Task: estimate the DFT-HSE06 result for NbTa2VC2 (Pm).
Answer: density of states within about 0.2 eV of the Fermi level 0.257 states/eV per atom

Task: estimate the HISS result for Ta$_{4}$WN$_{5}$ (P$\bar{6}$m2).
Answer: density of states within about 0.2 eV of the Fermi level 0.182 states/eV per atom

Q: What does DFT-HSE06 give for Hf$_{2}$Ge (I4/mcm) (+3% [100] uniaxial strain) (remark: doubtful)?
A: The density of states within about 0.2 eV of the Fermi level is 0.324 states/eV per atom.

Task: estimate the MS-B86bl result for MgScGe$_{2}$ (P4/mmm).
Answer: density of states within about 0.2 eV of the Fermi level 0.452 states/eV per atom

Q: What does DFT-PBEsol give for C15 YIr2 (Fd-3m)?
A: The density of states within about 0.2 eV of the Fermi level is 0.667 states/eV per atom.

Task: estimate the DFT-HSE06 result for Sr$_{2}$CoIrIn$_{4}$ (Amm2).
Answer: density of states within about 0.2 eV of the Fermi level 0.517 states/eV per atom

Task: estimate the DFT-PBEsol result for ScRhPdCd (F$\bar{4}$3m) (at the lattice parameters of ScRhNiCd).
Answer: density of states within about 0.2 eV of the Fermi level 0.529 states/eV per atom and mean Fermi velocity 3.785 10⁵ m/s

Q: What does DFT-HSE06 give for Pb$_{3}$Zn$_{2}$SeTe$_{4}$ (R3m)?
A: The density of states within about 0.2 eV of the Fermi level is 0.042 states/eV per atom.

Q: What does mBEEF give for NbPt$_{2}$S$_{2}$Se$_{4}$ (P3m1)?
A: The density of states within about 0.2 eV of the Fermi level is 0.325 states/eV per atom.

Q: What does WC give for Sc2Pd2ZnAu (Amm2)?
A: The density of states within about 0.2 eV of the Fermi level is 0.467 states/eV per atom.

Q: What does TM give for Ta3C2 (R-3m)?
A: The density of states within about 0.2 eV of the Fermi level is 0.284 states/eV per atom.

Q: What does DFT-PBEsol give for Ti2CuPd5 (I4/mmm) (-3.6% biaxial strain in the (001) plane, other dimensions held) (remark: doubtful: two programs disagree under PBEsol)?
A: The density of states within about 0.2 eV of the Fermi level is 1.050 states/eV per atom and the largest spin moment on one atom is 0.291 μB.